{"compound": "SrCu₂Se₂", "space_group": "I4/mmm", "method": "PBEsol", "CBM effective mass [mₑ]": 0.11}
{"compound": "Cd₄SnSiO₈", "space_group": "P2/m", "method": "LDA", "CBM effective mass [mₑ]": 0.17}
{"compound": "Cs2ScAlTe4", "space_group": "C2", "method": "r2SCAN+D3(BJ)", "remark": "doubtful", "CBM effective mass [mₑ]": 1.17}
{"compound": "Hg3SSe2", "space_group": "C2/c", "method": "PBEsol", "CBM effective mass [mₑ]": 0.25}
{"compound": "CsSrAs", "space_group": "P4/nmm", "method": "optB88-vdW", "CBM effective mass [mₑ]": 0.22}
{"compound": "Mg₃CdHg₂Se₂Te₄", "space_group": "P1", "method": "PBEsol", "remark": "doubtful: it relaxed to a cell whose proportions differ from the given one's by over 8%", "CBM effective mass [mₑ]": 0.09}
{"compound": "Cu2SiSe3", "space_group": "Cmc21", "method": "PBEsol", "CBM effective mass [mₑ]": 0.08}
{"compound": "NaSrP", "space_group": "P6̄2m", "system": "on the lattice of NaBaP", "method": "PBEsol", "CBM effective mass [mₑ]": 0.13}